Computed values

RbPb₂Cl₅ (P2₁/c, no. 14), r2SCAN+rVV10 optimized structure
functional: G0W0@PBE
calculated band gap: 5.3 eV
measured: band gap = 4.83 eV (monoclinic)